Crystal, Symmetry, Theory, Elastic constant (C44) [GPa], Elastic constant (C55) [GPa], Elastic constant (C66) [GPa]
AlNi3Y4, "Pmm2, #25", r2SCAN, 30.0, 22.8, 40.1